Computed values

formula, space group, case, method, remark, result
α-cristobalite SiO₂(101) with an F coverage of 4.9 nm⁻², -, "ligand transfer F* + SiCl3(CH3) → Cl* + SiFCl2(CH3), which hands Cl to a top Si atom (originally bonded to 3 O and 1 F), lateral cell area of 1.63 nm²", transition-state theory on RPBE//r2SCAN+rVV10, r2SCAN+rVV10 missed its lab check on barriers, log10 of the reaction rate per free site (s⁻¹) from the gas at 1 Torr and 150 °C -29.9; log10 of the reaction rate per free site (s⁻¹) from the gas at 1 Torr and 250 °C -24.1; log10 of the reaction rate per free site (s⁻¹) from the gas at 1 Torr and 350 °C -20.1
InGaZnO₄, P2/m, "Mg-O pair (Mg(Zn)–Oᵢ), Ga and Zn ordered in rows, charge -2, atom: O with 1 Ga at 1.87 Å, 2 Zn at 1.96 to 2.16 Å, 1 Mg at 2.14 Å and 1 O at 2.39 Å, part of the defect", PBEsol ΔSCF on r2SCAN geometries, such values missed their lab check, O 1s core-level binding energy shift relative to the average over O sites in the perfect crystal -2.01 eV
clean rutile-TiO₂(110) slab, -, "N atom (in C6H18HfN3; bonded to 2 C and Hf; N-C 1.45 to 1.47 Å, N-Hf 2.07 Å) of the adsorbed product of the step Hf(NMe2)4 → Hf(NMe2)3* + NMe2*, adsorbed at a surface density of 0.87 × 10¹⁴ per cm²", PBEsol ΔSCF on r2SCAN+rVV10 geometries, not checked against measurements; the product may have lower forms, ΔE_B(N 1s) vs. N bonded to 2 C and 1 Hf in Hf(NMe2)4(g) 0.58 eV
first transition state in the aqueous cleavage of the Si-O bond of Si(OH)2F-OSi(OH)3 (a cluster model of SiO2) by HF with acetic acid, -, "3 further explicit waters, etchant at 1 mol/L, its parts already together, associative path; at this point: Si-F forms", ωB97M-V/SMD//B3LYP-D4, -, WBI of the Si–O bond to the leaving group 0.69; IAO charge on the central Si atom 1.97 e; leaving O atom charge (IAO) -1.02 e; Wiberg index of the developing Si···F bond 0.20
sandwich of non-crystalline Al₂O₃ between TiN(001) slabs (oxygen content raised by 5.2 atoms per nm²), -, added O atom (bonded to 5 Ti at 2.06 to 2.25 Å; in the electrode's outer plane) at O on N's site (in the electrode's outer plane) in a stack, r2SCAN ΔSCF, "atoms' shifts narrowly missed their lab check; one small model of the interface; the stack has a lower, rebuilt form; the shift's zero is unsure by a few tenths of an eV", O 1s XPS peak shift toward higher binding energy relative to the mean line of defect-free a-Al₂O₃ at 3–5.5 Å from the metal -0.15 eV
"HCl adsorbed on fluorinated bixbyite In2O3(111), with 3.4 bridging F per nm²", -, "coverage 0.56 per nm², intact", ωB97M-V//r2SCAN+rVV10, "not checked against measurements; at best metastable, as a reacted form is lower in r2SCAN+rVV10", "adsorption energy, defined as E(adsorbate/surface) − E(surface) − E(free adsorbate) -0.23 eV"
gaseous HfCp(OH)3, -, name: (cyclopentadienyl)trihydroxohafnium, ωB97X-D3(BJ), -, Hirshfeld charge on Hf 0.72 e; Cp ligand charge (Hirshfeld) -0.04 e; q_Hirshfeld per OH ligand -0.23 e
L12 LuGa₃, -, geometry optimized at the r²SCAN level, HSE06 + Boltzmann transport with a constant mean free path, the same calculation in r2SCAN missed its lab check, initial slope dρ_H/dB of the ordinary Hall resistivity at 295 K (negative if electron-like) -0.344 ×10⁻¹⁰ m³/C
reaction Mo(PhEt)2* → Mo(cyclo[C(CHCH3)CHCHCHCHCH])(PhEt)* + H* on Mo(110) precovered with 9.1 H per nm², -, "1.75 nm² cell, PhEt: ethylbenzene", harmonic transition-state theory on RPBE//rev-vdW-DF2, "any barrier to entering the layer is left out; may be too fast, as any rise to the separated fragments isn't counted", decadic logarithm of the reactive sticking coefficient at 300 °C in the absence of blocking by the layer -12.2
aqueous oxidation of the Si-H bond of Si(SiH3)3-H (a cluster model of silicon) by H2O2 with F⁻, -, "3 extra explicit H2O, preassociated etchant at 1 mol/L, multistep oxidation", B3LYP-D4/C-PCM, this method missed its lab check, ΔG at 25 °C from the lower to the upper of the two points defining the ωB97M-V barrier 129.8 kJ mol⁻¹
c-Si, -, "Ge–vacancy pair (GeSi–VSi), net spin moment: 1 μB for charge +1, 0 μB for charge 0", HSE06 + one-dimensional multiphonon theory, "the spin is unsure; a lower electronic state was found; from an extrapolated curve; other routes probably dominate; such values missed their lab check badly, and real capture can be far faster", "direct multiphonon electron capture cross-section at room temperature, charge state +1 8.1e-18 cm²; direct multiphonon electron capture cross-section at 150 K, charge state +1 4.1e-20 cm²; direct multiphonon electron capture cross-section at 450 K, charge state +1 8.6e-17 cm²; direct multiphonon rate coefficient for electron capture at room temperature into the defect with initial charge q = +1 1.7e-10 cm³/s; thermal activation energy of σ_n near 300 K, electron capture at q = +1 0.17 eV"
Si(CH3)3Cl(ads) on clean Ru(0001), -, "intact molecule, surface coverage 0.99 nm^-2", rev-vdW-DF2, "the same calculation in r2SCAN+rVV10 missed its lab check; at best metastable, as a reacted form is lower in r2SCAN+rVV10", "adsorption energy, defined as E(adsorbate/surface) − E(surface) − E(free adsorbate) -0.70 eV"
Rh + In system (two neutral atoms in free space), -, "CM-frame energies, classical scattering off the repulsive wall of the lowest electronic state found", scalar-relativistic MP2, not checked against measurements, momentum transfer cross-section σ_mt at a collision energy of 100 eV 5.22 Å²; momentum transfer cross-section σ_mt at a collision energy of 300 eV 3.38 Å²
pristine (001) facet of m-HfO₂, -, "surface Hf atom (bonded to 4 O, and to S of the adsorbate; 0.8 Å below the adsorbate-free surface's top heavy atom) beside reacted H2S (split into SH (on Hf) and H (on O)), adsorbed at a surface density of 0.95 × 10¹⁴ per cm²", r2SCAN ΔSCF on r2SCAN+rVV10 geometries, "its lab check passed, but had no case like this; the surface is metastable, as it has a lower form; other products may be lower; less sure for a transition metal in a compound", "Hf 4f7/2 binding energy shift relative to the substrate peak -0.22 eV; Hf 4f7/2 CLS in the initial-state approximation, relative to the substrate peak -0.37 eV; final-state term of ΔE_B(Hf 4f7/2) relative to the substrate peak 0.15 eV"
amorphous In-Ga-Zn oxide (In:Ga:Zn = 5:1:3), -, "In atom (bonded to 6 O at 2.11 to 2.34 Å), defect-free, quenched sample 4", HSE06 on r2SCAN geometries, "such values missed their lab check, which had only other elements; a learned potential made the glass", C_Q(¹¹⁵In) -190 MHz
diamond (C), -, "substitutional Mg (MgC), charge 0, spin 1, about C3v symmetry, nucleus: C with 4 C at 1.48 to 1.56 Å, 1.48 Å from the atom with the most spin, mean of 3 alike", DFT-HSE06, -, principal ¹³C hyperfine coupling constant of smallest magnitude -6.29 MHz; ¹³C hyperfine principal value A_2 (intermediate in magnitude) -8.83 MHz; ¹³C hyperfine tensor eigenvalue with the largest absolute value -9.34 MHz; core contribution to A_iso(¹³C) 0.36 MHz
H interstitial near the Al₂O₃/GaN(0001) interface, -, "3.7 Å from interface 1 into the amorphous Al₂O₃ layer, Ga-polar GaN(0001) in contact with a-Al₂O₃, +1 charge state bonded to 1 O, -1 charge state bonded to 2 Al", DFT-r2SCAN, one site in one model; its depth differs with its charge; the same calculation in HSE06 missed its lab check, (+1/-1) charge transition level above the VBM of GaN 2.19 eV
surface decomposition of CH₂C(CH)N* to CH₂CCH* + N* on the Al termination of θ-CuAl₂(001), -, -, harmonic transition-state theory on RPBE//rev-vdW-DF2, the surface itself rearranges, decadic logarithm of the forward rate coefficient in s⁻¹ at 200 °C -0.3; decadic logarithm of the forward rate coefficient in s⁻¹ at 300 °C 2.2; decadic logarithm of the forward rate coefficient in s⁻¹ at 400 °C 3.9
La₃Ni₄Si₄, Immm, r2SCAN-optimized geometry with lattice parameters a < b < c, LAK, -, ρ₀λ product along a (constant mean free path approximation) 12.6 ×10⁻¹⁶ Ω m²; b-axis ρ₀λ figure of merit in the constant-mean-free-path approximation 15.0 ×10⁻¹⁶ Ω m²; ρ₀λ product along c (constant mean free path approximation) 25.1 ×10⁻¹⁶ Ω m²; constant-mean-free-path ρλ (harmonic mean over the three principal axes) 16.1 ×10⁻¹⁶ Ω m²
product complex of the gas-phase ligand exchange Cu(Me-amd) + Si2H6 → CuH + CH3NC(CH3)N(CH3)SiH2SiH3, -, "singlet; Me-amd: N,N'-dimethylacetamidinate", PBE0-D3(BJ)//ωB97X-D3(BJ), not checked against measurements, enthalpy at 298 K with respect to the infinitely separated reactants -151.9 kJ mol⁻¹
sphalerite-type GaN with Y occupying 25% of the cation sublattice, -, "zero stress, one Ga₃₆Y₁₂N₄₈ special quasirandom structure (SQS)", DFT-PBEsol, not checked against measurements, a-axis lattice parameter 4.677 angstrom
ferroelectric o-phase (Pca21) Hf₀.₅Zr₀.₅O₂ (001) layer between two grounded Mo (110) contacts, -, "8 cation planes thick, ordered alloy, bcc Mo strained to fit the film, abrupt single-domain model, polarization counted from cubic fluorite, with W in place of all the outermost cations and 1 O added for each outermost cation at its top interface, polarized toward the top interface", r2SCAN+rVV10, not checked against measurements, Φ_n(top interface) − Φ_n(stoichiometric top interface) 0.01 eV
gas-phase unimolecular decomposition of the OsOF₄ cation to OsOF₃ + F⁺, -, -, ωB97M-V//ωB97X-D3(BJ), not checked against measurements; far from the other functionals, 0 K dissociation energy 9.88 eV
amorphous Si3N4 with 4.3 NH2 and 4.3 NH per nm², -, "reaction N-H* + Ru(EtCp)2 → N-Ru(EtCp)* + EtCpH (Ru(EtCp)2 = bis(ethylcyclopentadienyl)ruthenium) at a full inhibitor layer of butanal (bound by butanal → C4H8O*; 0.9 per nm²), 1.16 nm² cell", r2SCAN+rVV10, not checked against measurements; its edge-sharing tetrahedra may be unusually reactive; one patch of a glass that a learned potential made; the slab has a lower form, "ΔE_TS (vs. separated reactants) 1.52 eV; E_a from the adsorbed state 2.59 eV; ΔE_TS = E_TS(with inhibitor) − E_TS(without inhibitor), best site on each surface -0.10 eV; ΔE_rxn (separated reactants → adsorbed products) 0.70 eV; reaction energy between isolated reactants and isolated products 1.80 eV"
perovskite-phase BaTiO₃ with 2 yttrium substituted for titanium and 1 oxygen vacancy for every 8 formula units, -, "lowest-energy config. found, stress = 0, SG P1, pseudocubic a ≤ b ≤ c, single domain, 0 K, const. strain", DFT (LDA), the same calculation in r2SCAN+rVV10 missed its lab check, orientationally averaged static dielectric constant 28.7; a-axis static dielectric constant 28.7; static κ along the b axis 28.5; static relative permittivity along the c axis 28.8
silicon–hydrogen bond hydrolysis by liquid water for silicon modeled as a Si(SiH₃)₂(OH)-H cluster, -, "associative mechanism, in pure water, 3 extra water molecules treated explicitly", DLPNO-CCSD(T)/CBS//B3LYP-D4 plus ωB97M-V/SMD solvation, "this method missed its lab check; in ωB97M-V/SMD it lies below a neighboring minimum, so is no barrier from that side", free energy of activation from the separated reactants to the first transition state at 25 °C (Si–O bond formation with 2 hydrogen transfers) 103.7 kJ mol⁻¹
gas-phase dissociation MgH(OEt) → MgH + OEt, -, -, CCSD(T)//ωB97X-D3(BJ), not checked against measurements; a structure keeps a stray imaginary mode, 0 K bond dissociation energy 4.27 eV
gas-phase dissociative electron attachment e⁻ + SiMe(SH) → Si(SH) + CH3⁻, -, -, CCSD(T)//ωB97X-D3(BJ), not checked against measurements, thermochemical threshold E_th(0 K) 3.00 eV
migration of Cu along a Σ3 [11̄0](112) symmetric tilt grain boundary in fcc-Al, -, -, RPBE, the same calculation in r2SCAN missed its lab check, migration energy of the Cu–vacancy pair on Al sites along [111̄] 0.90 eV; migration activation energy E_m of interstitial(cy) Cu parallel to [11̄0] 0.57 eV; migration activation energy E_m of interstitial(cy) Cu parallel to [111̄] 1.12 eV
180° domain wall on the (110) plane in tetragonal BaTiO₃, -, "-1% biaxial strain, ⊥ P_s", HSE06 on r2SCAN+rVV10 geometries, not checked against measurements, "computed band-gap energy (of a single domain, on the supercell's k-mesh) 3.40 eV; computed band-gap energy (with the walls, on the supercell's k-mesh) 3.38 eV; E_VBM − E_VBM(single domain) 0.00 eV; conduction band offset relative to a single domain -0.01 eV"
gaseous Fe(CO)⁻, -, "quartet, anion of: carbonyliron", ωB97X-D3(BJ), -, harmonic wavenumber of normal mode 1 of 4 in order of increasing frequency 280 cm^-1; harmonic wavenumber of normal mode 2 of 4 in order of increasing frequency 282 cm^-1; harmonic wavenumber of normal mode 3 of 4 in order of increasing frequency 476 cm^-1; harmonic wavenumber of normal mode 4 of 4 in order of increasing frequency 1860 cm^-1
"HfO₂, tetragonal, S.G. P42/nmc, 6.25% of cation sites occupied by Si", -, "polar-phase (001) in-plane lattice, ε_∥ = -1%, this phase in its lowest-energy epitaxial orientation, single quasirandom Hf₃₀Si₂O₆₄ supercell", r2SCAN+rVV10, "the tetragonal cell is distorted, and is tetragonal only on average", "Q_Bader(Si), mean 3.32 e; Q_Bader(Hf), mean 2.73 e; Q_Bader(O), mean -1.38 e"